Simulation summary

3C-SiC [F-43m], O on C's site next to a vacancy of C, in its lowest form at each charge / hybrid DFT (HSE06) (remark: not checked against measurements) / ε(2+/+) − E<sub>v</sub> 1.38 eV / linear pressure coefficient of ε(+2/+1) − E<sub>VBM</sub> -3 meV/GPa / pressure coefficient of the (+2/+1) transition level relative to the conduction band, as depth below the CBM 1 meV/GPa
(100) surface of Si<sub>0.5</sub>Ge<sub>0.5</sub> in the 2×1 reconstruction with one H at each end of every dimer, etch step (*Si)SiH3 + *Ge-H → *Si + *Ge + SiH4(g) (SiH4 leaving, with a neighbour's H; once the site has reacted with 2 H2), on the Si atom starting with three Si–H bonds (1.48, 1.48, 1.49 Å) and one Si–Si bond (2.35 Å), rupture of the 2.35 Å bond, 1.22 nm² per cell / r2SCAN+rVV10 (remark: this method missed its lab check on barriers; may include the relief of strain in an etched pit; one random arrangement of the alloy) / backward activation energy E<sub>a</sub>,b (adsorbed products as reference) 0.56 eV
corundum (aluminum oxide), defect pair of fluorine on the oxygen site and the aluminum vacancy, energetically preferred configuration in each charge state / hybrid DFT (HSE06) (remark: the supercell may bias an open shell's anisotropy; not checked against measurements) / strain derivative of the formation energy in charge state 0 under tensile biaxial strain in the (001) plane -67 meV/% / strain derivative of the defect formation energy for uniaxial stress along [100] (tensile strain positive), charge state 0, minimum over defect orientations -40 meV/% / strain derivative of the defect formation energy for uniaxial stress along [100] (tensile strain positive), charge state 0, maximum over defect orientations -7 meV/%
the reaction Ir(MeCp)(cod)(g) + 75/2 H2O2(g) → Ir(s) + 14 CO2(g) + 47 H2O(g), cod: 1,5-cyclooctadiene / optB88-vdW//rev-vdW-DF2 (remark: this method missed its lab check, putting depositions too far uphill) / reaction energy (electronic) -115.90 eV / reaction free energy at 200 °C with each gas at 1 bar -131.47 eV / reaction free energy at 300 °C with each gas at 1 bar -134.55 eV / reaction free energy at 400 °C with each gas at 1 bar -137.54 eV
gallium(III) nitride, platinum interstitial, in the lowest-lying minimum on its diffusion path / DFT (r2SCAN) (remark: not checked against measurements) / P<sub>min</sub> (q = 0), lowest principal value of the elastic dipole tensor P<sub>ij</sub> (P > 0 for expansion) 24.4 eV / intermediate eigenvalue of the elastic dipole tensor in charge state 0 (positive for lattice expansion) 24.6 eV / maximum eigenvalue of the elastic dipole tensor P<sub>ij</sub> for q = 0 (positive = expansive) 34.8 eV
Ag_Si in CoSi<sub>2</sub>(111) (Si termination, depth 4.5 Å) / rev-vdW-DF2 (remark: this method missed its lab check on pure metals; the thin clean slab is slightly more stable with its upper planes slid) / E<sub>sub</sub> (Ag replacing Si, solid Ag and Si as references) 2.15 eV / segregation energy relative to the equivalent site 6.1 Å below the surface (negative if this site is favored) 0.00 eV
YAG (yttrium aluminum garnet), chlorine on the oxygen site / hybrid DFT (HSE06) (remark: a lower state may be missing; a charge may not be stable; the host's gap may be too narrow; this method missed its lab check) / ε(+/0) − E<sub>v</sub> 5.95 eV / E<sub>c</sub> − ε(+/0) 0.35 eV
wurtzite CoO(0001) with 5.7 bridging OH per nm² (a model of cobalt's native oxide), reaction C6H6N* + H2 → aniline + H* at a full inhibitor layer of aniline (bound by aniline + OH* → C6H6N* + H2O; 3.6 per nm²), 1.40 nm² cell / optB88-vdW//r2SCAN+rVV10 (remark: r2SCAN+rVV10 missed its lab check on layers' densities and losses; includes a rearrangement of the surface; the reference surface relaxed to a lower form; the surface rearranged as it relaxed; this method nearly closes the oxide's gap) / transition-state energy relative to the adsorbed state 0.60 eV
gaseous IrMeF, name: fluoro(methyl)iridium / ωB97M-V//ωB97X-D3(BJ) (remark: a ground state's spin is unsure) / positive-ion energy change on relaxing from the neutral's geometry (ion undergoes rearrangement) -0.67 eV / ΔE for anion relaxation from the neutral geometry to a rearranged structure -0.54 eV
a-InGaZnO (In:Ga:Zn = 2:1:1), O atom (bonded to 2 In and 1 Ga at 1.87 to 2.10 Å), no defects, quench #6 / HSE06 on r2SCAN geometries (remark: such values missed their lab check; a learned potential made the glass) / ¹⁷O quadrupolar coupling constant C_Q 5.01 MHz
clean NiSi(010) (Pnma setting, b the shortest axis), N atom (bonded to 3 Si, and to Si of the surface) of intact adsorbed trisilylamine, coverage 0.89 × 10¹⁴ cm⁻² / r2SCAN+rVV10 (remark: the thin slab distorts; the surface is metastable, as it has a lower form; partly dissociated, with a bond stretched by over 18%; at best metastable, as a reacted form is lower) / smallest bond length d(N–Si) 1.79 Å / longest N–Si bond length 1.90 Å / N–Si bond length to the surface 1.89 Å / z coordinate relative to the highest non-hydrogen atom of the slab without adsorbate 1.8 Å
the gas-phase dissociative electron attachment e⁻ + cyclohexanone → C6H9O (SMILES O=C1[CH]CCCC1) + H⁻ / B2GP-PLYP-D3(BJ)//ωB97X-D3(BJ) (remark: not checked against measurements) / 0 K thermochemical threshold energy 3.30 eV
aluminum [Fm-3m, No. 225], free-standing 2.99 nm thick (100) film, d = 15 ML, current parallel to [011], T = 300 K / PBEsol on rescaled r2SCAN geometries (remark: not checked against measurements) / ballistic electrical conductance per unit width with a rigid -0.2 eV shift of the Fermi level 51.4 G₀/nm / ballistic electrical conductance per unit width with a rigid -0.1 eV shift of the Fermi level 51.8 G₀/nm / ballistic electrical conductance per unit width with a rigid +0.1 eV shift of the Fermi level 53.1 G₀/nm / ballistic electrical conductance per unit width with a rigid +0.2 eV shift of the Fermi level 54.2 G₀/nm
reaction Ru(Me-amd)2* → Ru(CH3NC(CH3)NCH2)(Me-amd)* + H* on Ru(0001), Me-amd: N,N'-dimethylacetamidinate / optB88-vdW//rev-vdW-DF2 (remark: the same calculation in rev-vdW-DF2 missed its lab check) / E<sub>a</sub> from the adsorbed reactant 0.53 eV
HZO [Cmmm, No. 65], fluorine interstitial / hybrid DFT (HSE06) / shortest F–Hf bond length, q = -1 2.17 Å
a-InGaZnO (In:Ga:Zn = 3:1:2), In atom (bonded to 6 O; 3.93 Å from the defect) at an O vacancy holding one H (charge -1; as H on metal; the missing O was bonded to 2 In and 1 Ga; nearest metals Ga at 1.8 Å, In at 2.2 Å, In at 2.4 Å, Ga at 3.4 Å and Zn at 3.5 Å) / DFT (r2SCAN) (remark: not checked against measurements; a learned potential made the glass; it may ionize in a larger cell; metals trap two of the electrons, and in HSE06 such forms are almost never as stable as charge +1; without the cell's charged background, about 0.2 eV higher per unit of positive charge; with the core hole its sign may differ) / In 1s XPS binding energy shift (initial-state approximation) referenced to the mean of all In sites in the defect-free film -0.42 eV / initial-state contribution to the In 1s binding energy shift, referenced to the same atom with no defect present -0.05 eV
the gas-phase dissociative ionization e⁻ + ZrCp → Zr⁺ + Cp + 2 e⁻ / PBE0-D3(BJ)//ωB97X-D3(BJ) (remark: not checked against measurements; a ground state's spin is unsure; an atom's spin-orbit lowering may be too small) / 0 K thermochemical threshold energy 10.77 eV
a 6-atom Pt cluster on bare β-Si3N4(0001), unreacted with the surface / DFT (PBEsol) (remark: the same calculation in r2SCAN+rVV10 missed its lab check; the program warned about an electronic state; the surface is metastable, as it has a lower form; the flat form isn't level) / energy of the heaped or upright form less the flat-lying form 1.08 eV
otherwise clean Ge(001)-2×1 with one C atom as the first atom's dimer partner, reaction H* + H* → H2(g) (recombinative desorption) at neighbouring atoms of two dimers in one row (Ge-H and Ge-H), periodic surface cell, 2.56 nm² / HSE06-D3(BJ)//r2SCAN+rVV10 (remark: not checked against measurements; a structure isn't fully relaxed; includes a rearrangement after desorption; its electronic state is in doubt) / E<sub>des</sub> of the gaseous product -0.43 eV
B-doped wurtzite Al<sub>0.67</sub>Sc<sub>0.33</sub>N with B on 16.7% of cation sites, zero pressure, one Al<sub>24</sub>Sc<sub>16</sub>B<sub>8</sub>N<sub>48</sub> SQS, single-domain state / DFT (PBEsol) (remark: not checked against measurements) / stiffness tensor element c<sub>11</sub> 277 GPa / stiffness tensor element c<sub>12</sub> 149 GPa / stiffness tensor element c<sub>13</sub> 125 GPa / stiffness tensor element c<sub>33</sub> 183 GPa / stiffness tensor element c<sub>44</sub> 92 GPa
gas-phase dissociative electron attachment e⁻ + InMe2(NH2) → InMe(NH2) + CH3⁻ / ωB97M-V//ωB97X-D3(BJ) (remark: not checked against measurements) / 0 K thermochemical threshold energy 2.72 eV
IGZO [P2/m, No. 10], zinc-on-gallium antisite, Ga and Zn ordered in rows, charge 0, spin 1/2, about Cs symmetry, nucleus: Zn with 4 O at 1.94 to 1.98 Å, part of the defect, 2.52 Å from the atom with the most spin / DD-PBE0 on HSE06 geometries (remark: the isotropic part lacks core polarization) / isotropic part of the zinc-67 hyperfine coupling -20.2 MHz / axial hyperfine parameter b(⁶⁷Zn) (where A∥ = a + 2b) 2.23 MHz
the asymmetric 48.9° grain boundary (1 -4 0)/(-10 -2 7) (Σ51) in CsCl-type RhAl / DFT (PBEsol) (remark: not checked against measurements) / GB energy 1.8 J m-2
aluminum nitride, defect pair of gallium on the aluminum site and oxygen on the nitrogen site, charge +1, atom: N with 3 Al at 1.89 to 1.90 Å and 1 Ga at 1.90 Å, 1.9 Å from the defect / PBEsol ΔSCF on r2SCAN geometries (remark: such values missed their lab check) / N 1s BE shift vs. pristine crystal 0.72 eV